monoclinic V7NbB8 (C2, No. 5)
functional: DFT (r2SCAN)
theoretical band-gap energy: 0.00 eV

Ba2IrO6 (P63mc), Fe substituting for Ir, 1 in 4
functional: DFT (PBEsol)
mean density of states in a window of roughly ±0.4 eV centred on EF: 0.616 states/eV per atom
spin polarization near the Fermi level: -18.55 %
net spin magnetisation per cell: 5.152 μB
highest spin moment of any atom: 2.075 μB

orthorhombic Au5Pt5Ba2 (Pmmm, No. 47), Sr replacing Ba (next to 6 Au and 12 Pt), 1 out of 4
functional: DFT (r2SCAN)
substitution energy E_sub: -0.03 eV

monoclinic LiSO3F (C2/m, No. 12), free-standing 2D crystal, thickness 1 layer
functional: hybrid DFT (HSE06)
theoretical lowest direct band-gap energy E_dir: 8.057 eV